Ga2TeSe2 (P1) by PET-OMat-S+D3(BJ) (machine-learned potential) => Hill-averaged shear modulus GH 21.26 GPa, isotropic Young's modulus in the Voigt–Reuss–Hill (VRH) scheme 52.31 GPa, maximum zone-centre vibrational frequency of the computational cell 269.4 1/cm, alloy formation enthalpy from the Cc parent compounds Ga2Se3 and Ga2Te3 7.601 meV per atom, ν_VRH 0.230, longitudinal sound velocity vl (polycrystalline) 3.387 km s⁻¹
Zr3Co3ZnHg2 (Amm2) by r²SCAN (remark: doubtful) => Hill-averaged shear modulus GH 52.17 GPa, isotropic Young's modulus in the Voigt–Reuss–Hill (VRH) scheme 137.1 GPa, maximum zone-centre vibrational frequency of the computational cell 254.8 1/cm, ν_VRH 0.314, longitudinal sound velocity vl (polycrystalline) 4.386 km s⁻¹, polycrystalline transverse sound velocity 2.285 km s⁻¹
AlIn3AsSb3 (Cm) by GGA-PBEsol => Hill-averaged shear modulus GH 23.56 GPa, isotropic Young's modulus in the Voigt–Reuss–Hill (VRH) scheme 60.71 GPa, maximum zone-centre vibrational frequency of the computational cell 318.9 1/cm, alloy formation enthalpy from the I-42m parent compounds In4AsSb3 and Al4AsSb3 2.240 meV per atom, ν_VRH 0.289, Vickers hardness (empirical model) 3.557 GPa
MgZn3Se2S2 (Cmm2) by PET-OMat-S (machine-learned potential) => Hill-averaged shear modulus GH 26.29 GPa, isotropic Young's modulus in the Voigt–Reuss–Hill (VRH) scheme 68.57 GPa, ν_VRH 0.304, longitudinal sound velocity vl (polycrystalline) 4.794 km s⁻¹, polycrystalline transverse sound velocity 2.545 km s⁻¹, θD from elastic constants 299.4 K